Simulation summary

When HfCr6P4 (P-6m2) is calculated with PBEsol+DMFT, the largest screened d-shell local moment in the paramagnetic phase is 0.749 μ_B and the largest instantaneous d-shell magnetic moment is 2.091 μ_B. When Pt(Pd) in PdCoO2 delafossite (25% Pt) is calculated with PBEsol+DMFT, the largest screened d-shell local moment in the paramagnetic phase is 0.063 μ_B and the largest instantaneous d-shell magnetic moment is 1.035 μ_B. When the (11-20) surface of Ru2Ni3Cu2 (R3m) (3.9 Å film) is calculated with PBEsol+DMFT, the largest screened d-shell local moment in the paramagnetic phase is 0.596 μ_B, the largest instantaneous d-shell magnetic moment is 1.633 μ_B and the effective mass enhancement is 2.178. We ran PBEsol+DMFT on Cd(Fe) (next to 8 Fe) in D03 Fe3Ge (1 in 24) and found that its largest screened d-shell local moment in the paramagnetic phase is 2.345 μ_B and its largest instantaneous d-shell magnetic moment is 2.603 μ_B.